Computed values

aqueous [WO2(C2O4)(OH)2]²⁻, octahedral, singlet, ligand bound by 2 carboxyl O; ligand, in any protonation state: oxalate | B3LYP-D4/C-PCM with 12 explicit outer waters | mean bond length from W to the ligand's carboxyl O: 2.228 Å | mean bond length from W to oxo: 1.752 Å | mean bond length from W to hydroxide: 1.957 Å | number of hydrogen bonds donated to the outer waters: 2 | number of hydrogen bonds accepted from the outer waters: 8